DFT-r2SCAN gives Si_Hf at the (101) twin boundary in monoclinic HfO₂ (substituting on the most open Hf site, charge 0, one solute atom per 0.82 nm²) (remark: not checked against measurements) an E_seg relative to a substitutional site in bulk HfO₂ (negative if bound) of -0.95 eV.